Simulation summary

DFT (PBEsol) run on tetragonal La2AgInSb4 [P-4m2, no. 115], external pressure of 6 GPa finished: volume per atom = 24.8 Å^3/atom
MACE-MPA-0 (machine-learned potential) run on rhombohedral Ag2ZrWS6 [R3, no. 146] finished: volume per atom = 20.7 Å^3/atom
DFT (PBE) run on SnGe2Si7 [R3m], +1.5% biaxial strain in the (0001) plane finished: volume per atom = 23.0 Å^3/atom
DFT (PBE) run on trigonal Zr2NbO6 [P-3m1, no. 164], (0001) biaxial strain, ε = +3% finished: volume per atom = 11.1 Å^3/atom
PET-OMat-S (machine-learned potential) run on monoclinic CoPtGeSi [Pm, no. 6] finished: volume per atom = 14.4 Å^3/atom
SevenNet-0 (machine-learned potential) run on monoclinic Si2GeO6 [C2, no. 5] finished: volume per atom = 13.7 Å^3/atom
DFT (PBEsol) run on tetragonal Ba3ZrTi2O9 [P4mm, no. 99], external pressure of 15 GPa finished: volume per atom = 12.3 Å^3/atom
DFT (PBE) run on trigonal CrMoN2 [P-3m1, no. 164], (10-10) biaxial strain, ε = -1% (remark: doubtful) finished: volume per atom = 9.0 Å^3/atom
optB88-vdW run on HfTiZr2O8 [P-42m], -2% uniaxial strain along [001] finished: volume per atom = 10.9 Å^3/atom
rev-vdW-DF2 run on orthorhombic InB3N4 [Pmm2, no. 25] finished: volume per atom = 11.4 Å^3/atom
DFT (PBE) run on Ca2PbSnO6 [Pmm2] finished: volume per atom = 15.7 Å^3/atom
DFT-LDA run on tetragonal BiCuTeO [P4/nmm, no. 129] finished: volume per atom = 18.6 Å^3/atom